First-principles data

- Ag2Cu3 (#123), (110) facet, t_film = 7.9 Å: r²SCAN+SOC work function φ 4.38 eV
- Y5PtSe4 (#139), (100) facet, t_film = 6.0 Å: DFT-r2SCAN work function φ 2.98 eV
- TiSnSe4 (C2/m), sheet, 4 layers: DFT (LDA) work function φ 6.04 eV
- Fe2Co4CGe2, (101) film, approximately 12 Å thick, {111} in cubic notation, with iridium replacing the outermost cobalt: DFT-PBEsol work function φ 4.71 eV